Simulation summary

delta′-LiAl3 [Pm-3m, #221] (-0.75% uniaxial strain parallel to [111]) was studied in DFT (PBEsol), where its computed band gap equals 0.00 eV.
Within DFT (PBE), a 2D slab of chromium trichloride (in the CrBr3 lattice) is found to have a largest spin moment on one atom of 2.758 μB.
Within revTPSS, Zn5SeTe4 [R3m] is found to have a hole mass (harmonic mean over directions) of 0.219 m_e.
VPb3 [Pm-3n] was studied in r2SCAN meta-GGA, where its magnetic moment equals 0.82 μB per atom.